Simulation summary

GGA-PBEsol gives BeCdSiO4 [I-4] a calculated smallest direct gap of 3.490 eV.